First-principles data

r²SCAN predicts that Mg6RhGa12 (#148) has a ⟨V_Bader⟩(Mg) of 6.5 Å³, a ⟨V_Bader⟩(Rh) of 24.1 Å³ and a ⟨V_Bader⟩(Ga) of 23.2 Å³.
r²SCAN gives TiNi9As2 (P4/mmm) a ⟨V_Bader⟩(Ti) of 8.8 Å³, a ⟨V_Bader⟩(Ni) of 10.9 Å³ and a ⟨V_Bader⟩(As) of 14.1 Å³.
r2SCAN+U+rVV10 gives C4H12Co2N2O8P2 (#2) a ⟨V_Bader⟩(N) of 10.3 Å³, a ⟨V_Bader⟩(H) of 4.3 Å³, a ⟨V_Bader⟩(Co) of 11.5 Å³, a ⟨V_Bader⟩(C) of 7.6 Å³, a ⟨V_Bader⟩(P) of 2.8 Å³ and a ⟨V_Bader⟩(O) of 16.2 Å³.
r²SCAN gives Ca2ZrSnO6 (#146) a ⟨V_Bader⟩(Ca) of 12.1 Å³, a ⟨V_Bader⟩(Zr) of 10.0 Å³, a ⟨V_Bader⟩(Sn) of 9.8 Å³ and a ⟨V_Bader⟩(O) of 14.2 Å³.
r²SCAN gives BaMg4Pd (#51) a ⟨V_Bader⟩(Ba) of 33.1 Å³, a ⟨V_Bader⟩(Mg) of 17.8 Å³ and a ⟨V_Bader⟩(Pd) of 54.9 Å³.
r2SCAN+rVV10 predicts that SrLaAgSe3 (#62) has a ⟨V_Bader⟩(Ag) of 20.0 Å³, a ⟨V_Bader⟩(Sr) of 20.1 Å³, a ⟨V_Bader⟩(La) of 21.4 Å³ and a ⟨V_Bader⟩(Se) of 35.2 Å³.
r2SCAN+rVV10 predicts that C16H22O14P4Pr2 (P-1) has a ⟨V_Bader⟩(Pr) of 17.1 Å³, a ⟨V_Bader⟩(H) of 5.0 Å³, a ⟨V_Bader⟩(C) of 10.5 Å³, a ⟨V_Bader⟩(P) of 3.5 Å³ and a ⟨V_Bader⟩(O) of 17.3 Å³.
r2SCAN+rVV10 gives C15H11BF2N2 (#15) a ⟨V_Bader⟩(C) of 11.0 Å³, a ⟨V_Bader⟩(H) of 6.4 Å³, a ⟨V_Bader⟩(B) of 1.2 Å³, a ⟨V_Bader⟩(N) of 12.5 Å³ and a ⟨V_Bader⟩(F) of 17.3 Å³.
r²SCAN predicts that Sc2ZrNbO (#123) has a ⟨V_Bader⟩(Sc) of 12.1 Å³, a ⟨V_Bader⟩(Zr) of 18.9 Å³, a ⟨V_Bader⟩(Nb) of 33.1 Å³ and a ⟨V_Bader⟩(O) of 11.1 Å³.
r2SCAN+rVV10 predicts that CaLa4S5 (#87) has a ⟨V_Bader⟩(Ca) of 13.5 Å³, a ⟨V_Bader⟩(La) of 22.5 Å³ and a ⟨V_Bader⟩(S) of 28.8 Å³.
r²SCAN gives Gd4NiO4Se4 (#12) a ⟨V_Bader⟩(Gd) of 15.9 Å³, a ⟨V_Bader⟩(Ni) of 10.9 Å³, a ⟨V_Bader⟩(O) of 13.3 Å³ and a ⟨V_Bader⟩(Se) of 29.0 Å³.
r²SCAN predicts that Eu2MgSi2O7 (#113) has a ⟨V_Bader⟩(Eu) of 18.8 Å³, a ⟨V_Bader⟩(Mg) of 5.0 Å³, a ⟨V_Bader⟩(Si) of 2.9 Å³ and a ⟨V_Bader⟩(O) of 16.6 Å³.